DFT results

Compound & Symmetry & System & Theory & Remark & Result \\
\hline
monoclinic HfO2 & P21/c & Lu on Hf's site next to Nb on Hf's site, charge -1, spin 1/2, about C1 symmetry, nucleus: O with 1 Hf at 2.01 Å, 1 Nb at 2.02 Å and 1 Lu at 2.25 Å, 2.02 Å from the atom with the most spin & r2SCAN on HSE06 geometries & in a test radical the isotropic part was over 25% off the all-electron value & ¹⁷O isotropic hyperfine coupling constant -0.57 MHz; axial component of the ¹⁷O hyperfine tensor, (A∥ − A_iso)/2 -4.48 MHz \\
beta-Ga2O3 & C2/m & Bi on Ga's site, charge +1, spin 1/2, on the Ga site with 6 O at a mean 2.00 Å, about Cs symmetry, nucleus: O with 2 Ga at 1.84 Å and 1 Bi at 2.14 Å, 2.14 Å from the atom with the most spin & DD-PBE0 on HSE06 geometries & - & ¹⁷O isotropic hyperfine coupling constant -97.2 MHz; axial component of the ¹⁷O hyperfine tensor, (A∥ − A_iso)/2 -19.5 MHz; ¹⁷O nuclear quadrupole coupling e²Qq/h 6.84 MHz; Voronoi atomic spin population ρ 0.116 electrons \\
theta-Al2O3 & - & gallium-hydrogen pair (Ga_{Al}–H_{i}), charge 0, spin 1/2, on the Al site with 4 O at a mean 1.77 Å, about C1 symmetry, nucleus: O with 2 Al at 1.75 to 1.82 Å and 1 Ga at 1.83 Å, 2.52 Å from the atom with the most spin & HSE & this charge is never the stable one & ¹⁷O isotropic hyperfine coupling constant -40.4 MHz; axial component of the ¹⁷O hyperfine tensor, (A∥ − A_iso)/2 -8.09 MHz; ¹⁷O nuclear quadrupole coupling e²Qq/h 4.60 MHz; EFG asymmetry parameter η 0.54; Voronoi atomic spin population ρ 0.047 electrons; atomic s spin population ρ_s (PAW sphere) 0.005 electrons \\
rock salt MgO & - & zirconium substitutional on magnesium (Zr_{Mg}), charge +1, spin 1/2, about D4h symmetry, nucleus: O with 5 Mg at 2.06 to 2.14 Å and 1 Zr at 2.18 Å, 2.18 Å from the atom with the most spin, mean of 4 alike & r2SCAN on HSE06 geometries & in a test radical the isotropic part was over 25% off the all-electron value & ¹⁷O isotropic hyperfine coupling constant -6.32 MHz; axial component of the ¹⁷O hyperfine tensor, (A∥ − A_iso)/2 -6.84 MHz \\
hexagonal GeO2 & - & aluminum-phosphorus pair (Al_{Ge}–P_{Ge}), charge +1, spin 1/2, about C1 symmetry, nucleus: O with 1 Al at 1.69 Å and 1 Ge at 1.72 Å, 2.73 Å from the atom with the most spin & r2SCAN on HSE06 geometries & HSE06, which gave the structure, may spread the hole too far; in a test radical the isotropic part was over 25% off the all-electron value & ¹⁷O isotropic hyperfine coupling constant -9.18 MHz; axial component of the ¹⁷O hyperfine tensor, (A∥ − A_iso)/2 -15.9 MHz \\
α-quartz SiO2 & - & sulfur-sulfur pair (S_{O}–S_{O}), charge +1, spin 1/2, about C2 symmetry, nucleus: O with 2 Si at 1.61 to 1.62 Å, 3.38 Å from the atom with the most spin, mean of 2 alike & DD-PBE0 on HSE06 geometries & - & ¹⁷O isotropic hyperfine coupling constant -2.59 MHz; axial component of the ¹⁷O hyperfine tensor, (A∥ − A_iso)/2 -0.66 MHz; ¹⁷O nuclear quadrupole coupling e²Qq/h -5.46 MHz; Voronoi atomic spin population ρ 0.006 electrons \\
hexagonal La2O3 & P-3m1 & zirconium-vacancy pair (Zr_{La}–v_{O}), charge +2, spin 1/2, on the O site with 4 La at a mean 2.39 Å, about C3v symmetry, nucleus: O with 6 La at 2.59 to 2.82 Å, 2.59 Å from the atom with the most spin, mean of 3 alike & PBEsol on HSE06 geometries & - & ¹⁷O isotropic hyperfine coupling constant -6.17 MHz; axial component of the ¹⁷O hyperfine tensor, (A∥ − A_iso)/2 -0.68 MHz; ¹⁷O nuclear quadrupole coupling e²Qq/h 0.48 MHz; Voronoi atomic spin population ρ 0.007 electrons \\
ordered Hf0.5Zr0.5O2 & Pc & scandium substitutional on hafnium (Sc_{Hf}), polar orthorhombic phase, Hf and Zr in alternate (001) planes, charge 0, spin 1/2, about C1 symmetry, nucleus: O with 2 Hf at 2.03 to 2.22 Å and 1 Zr at 2.16 Å, 2.58 Å from the atom with the most spin & r2SCAN on HSE06 geometries & a lower, rearranged state exists; in a test radical the isotropic part was over 25% off the all-electron value & ¹⁷O isotropic hyperfine coupling constant -19.0 MHz; axial component of the ¹⁷O hyperfine tensor, (A∥ − A_iso)/2 -18.4 MHz \\
rutile TiO2 & - & rhenium substitutional on titanium (Re_{Ti}), charge 0, spin 3/2, about D2h symmetry, nucleus: O with 2 Ti at 1.95 Å and 1 Re at 2.00 Å, 2.0 Å from the atom with the most spin, mean of 2 alike & HSE & - & ¹⁷O isotropic hyperfine coupling constant 2.55 MHz; axial component of the ¹⁷O hyperfine tensor, (A∥ − A_iso)/2 1.32 MHz; ¹⁷O nuclear quadrupole coupling e²Qq/h -2.85 MHz; EFG asymmetry parameter η 0.66; Voronoi atomic spin population ρ 0.073 electrons; atomic s spin population ρ_s (PAW sphere) -0.001 electrons \\
monoclinic ZrO2 & P21/c & Cl on O's site next to a vacancy of O, charge 0, spin 1/2, on the O site with 3 Zr at a mean 2.09 Å and the O site with 3 Zr at a mean 2.09 Å, about C1 symmetry, nucleus: O with 4 Zr at 2.11 to 2.29 Å, 2.11 Å from the atom with the most spin & HSE & - & ¹⁷O isotropic hyperfine coupling constant 0.31 MHz; axial component of the ¹⁷O hyperfine tensor, (A∥ − A_iso)/2 -6.82 MHz; ¹⁷O nuclear quadrupole coupling e²Qq/h -0.39 MHz; EFG asymmetry parameter η 0.43; Voronoi atomic spin population ρ 0.074 electrons; integrated p spin density inside the atomic PAW sphere 0.017 electrons \\
tetragonal TiSrO3 & I4/mcm & fluorine-magnesium pair (F_{O}–Mg_{Ti}), charge 0, spin 1/2, on the O site with 4 Sr and 2 Ti at a mean 2.49 Å, about C1 symmetry, nucleus: O with 2 Ti at 1.93 to 2.00 Å and 2 Sr at 2.65 to 2.74 Å, 2.68 Å from the atom with the most spin & PBEsol on HSE06 geometries & this charge is never the stable one; some of the distortion may be the host's own & ¹⁷O isotropic hyperfine coupling constant -4.73 MHz; axial component of the ¹⁷O hyperfine tensor, (A∥ − A_iso)/2 -11.8 MHz; ¹⁷O nuclear quadrupole coupling e²Qq/h -1.19 MHz; Voronoi atomic spin population ρ 0.075 electrons \\
HfSiO4 & I41/amd & La on Hf's site next to a vacancy of O, charge +2, spin 1/2, about C1 symmetry, nucleus: O with 1 Si at 1.64 Å and 2 Hf at 2.11 to 2.26 Å, 2.68 Å from the atom with the most spin & HSE & the defect's images may have set the spin's place & ¹⁷O isotropic hyperfine coupling constant -5.55 MHz; axial component of the ¹⁷O hyperfine tensor, (A∥ − A_iso)/2 -2.38 MHz; ¹⁷O nuclear quadrupole coupling e²Qq/h 3.35 MHz; EFG asymmetry parameter η 0.82; Voronoi atomic spin population ρ 0.012 electrons; atomic s spin population ρ_s (PAW sphere) 0.001 electrons \\